First-principles data

rev-vdW-DF2 predicts that BN [Fmm2] (+2.4% biaxial strain in the (010) plane) has a lattice constant a of 2.573 Å, a lattice constant b of 6.568 Å, a lattice constant c of 4.449 Å, a density of 2.193 g/cm³, a mean distance to the nearest neighbour of 1.484 Å and a shortest distance from N to its first shell of neighbours of 1.484 Å. Experiment gives unstrained BN (hexagonal B12) a density of 2.25 g/cm³ (X-ray density). PBE+D3(BJ) gives ordered WSe1.5S0.5 [#8] (-3% (100) biaxial strain) a lattice constant a of 12.98 Å, a lattice constant b of 3.155 Å, a lattice constant c of 5.461 Å, a density of 9.545 g/cm³, a mean distance to the nearest neighbour of 2.454 Å and a shortest distance from Se to its first shell of neighbours of 2.513 Å. r2SCAN gives In4Ga2As3Sb3 [C2] a lattice constant a of 18.47 Å, a lattice constant b of 6.208 Å, a lattice constant c of 6.184 Å, a density of 5.567 g/cm³, a mean distance to the nearest neighbour of 2.587 Å and a β of the conventional cell of 90.44 °. PBEsol gives Ge3Si [P3m1] a lattice constant a of 3.960 Å, a lattice constant c of 19.59 Å, a density of 4.606 g/cm³, a mean distance to the nearest neighbour of 2.425 Å, a shortest distance from Ge to its first shell of neighbours of 2.418 Å and a longest distance from Ge to its first shell of neighbours of 2.472 Å. PBEsol predicts that Ge1 Pb1 [#216] ([111] axis strained uniaxially by -0.8%) has a lattice constant a of 6.299 Å, a density of 7.436 g/cm³, a mean distance to the nearest neighbour of 2.722 Å, a shortest distance from Ge to its first shell of neighbours of 2.722 Å, a longest distance from Ge to its first shell of neighbours of 2.730 Å and a mean transverse strain of 0.174 %. r2SCAN gives Al2TeS [Fmmm] (at 2 GPa) a lattice constant a of 6.211 Å, a lattice constant b of 10.90 Å, a lattice constant c of 11.35 Å, a density of 3.693 g/cm³, a mean distance to the nearest neighbour of 2.553 Å and a shortest distance from S to its first shell of neighbours of 2.248 Å. PBEsol predicts that ordered Zr0.75Hf0.25O2 [#115] (+2% (001) biaxial strain) has a lattice constant a of 3.649 Å, a lattice constant c of 10.25 Å, a density of 7.056 g/cm³, a mean distance to the nearest neighbour of 2.091 Å, a shortest distance from Zr to its first shell of neighbours of 2.093 Å and a longest distance from Zr to its first shell of neighbours of 2.094 Å. PBEsol predicts that zinc-blende indium mononitride has a lattice constant a of 4.989 Å, a density of 6.891 g/cm³ and a mean distance to the nearest neighbour of 2.160 Å. When it is measured, a = 4.98 Å (cubic, 300 K) and the density is 6.97 g/cm³ (cubic, X-ray). r2SCAN predicts that O6 Ru1 Sr2 Ti1 [#123] (1.5 GPa) has a lattice constant a of 3.912 Å, a lattice constant c of 7.847 Å, a density of 5.810 g/cm³, a mean distance to the nearest neighbour of 2.109 Å, a shortest distance from O to its first shell of neighbours of 1.935 Å and a longest distance from O to its first shell of neighbours of 1.989 Å. PBE predicts that Ni5 Pt1 [#65] (NSP calculation) has a lattice constant a of 3.616 Å, a lattice constant b of 10.72 Å, a lattice constant c of 3.611 Å, a density of 11.59 g/cm³ and a mean distance to the nearest neighbour of 2.501 Å. PBE+U gives Ag1 Cr1 O3 Tl1 [#62] a lattice constant a of 11.23 Å, a lattice constant b of 3.124 Å and a lattice constant c of 9.755 Å. r2SCAN predicts that C5 Ge3 Si8 [#8] ([001] axis strained uniaxially by +1.2%) has a lattice constant a of 22.87 Å, a lattice constant b of 3.310 Å, a lattice constant c of 6.024 Å, a density of 3.787 g/cm³, a mean distance to the nearest neighbour of 1.990 Å and a shortest distance from Ge to its first shell of neighbours of 2.253 Å. PBEsol predicts that lithium manganese(II) phosphate (LiMnPO4) [#82] has a lattice constant a of 4.829 Å, a lattice constant c of 7.447 Å, a density of 3.000 g/cm³ and a mean distance to the nearest neighbour of 1.684 Å. Experiment gives LiMnPO4 (lithiophilite, Pnma) a density of 3.5 g/cm³. PBEsol gives Al3 Cu2 Ru5 [#10] (15 GPa) a lattice constant a of 6.478 Å, a lattice constant b of 2.904 Å, a lattice constant c of 6.491 Å, a density of 9.699 g/cm³, a mean distance to the nearest neighbour of 2.499 Å and a shortest distance from Ru to its first shell of neighbours of 2.494 Å. PBE+D3(BJ) gives W2MoVS8 [Pmm2] a lattice constant a of 3.150 Å, a lattice constant b of 11.91 Å, a lattice constant c of 5.462 Å, a density of 6.249 g/cm³ and a mean distance to the nearest neighbour of 2.378 Å. PBEsol gives Cd4 S2 Se1 Te1 [#8] a lattice constant a of 15.82 Å, a lattice constant b of 4.294 Å, a lattice constant c of 7.405 Å, a density of 5.373 g/cm³, a mean distance to the nearest neighbour of 2.584 Å and a β of the conventional cell of 117.7 °.